Calculated properties

Task: estimate the optB88-vdW result for the (110) facet of Ni3Sn4 [C2/m] (7.6 Å film).
Answer: density of states within about 0.2 eV of the Fermi energy 0.698 states/eV per atom

Task: estimate the rev-vdW-DF2 result for CoNiSi4 [R-3m].
Answer: density of states within about 0.2 eV of the Fermi energy 0.180 states/eV per atom

Q: What does r²SCAN+rVV10 give for BaCuRuAs2 [I-4m2]?
A: The density of states within about 0.2 eV of the Fermi energy is 0.689 states/eV per atom.

Task: estimate the DFT-PBE result for the (100) facet of PtNi6 [C2/m] (15.0 Å film).
Answer: density of states within about 0.2 eV of the Fermi energy 1.626 states/eV per atom, spin polarization near EF -76.29 % and largest on-site spin moment 0.747 μB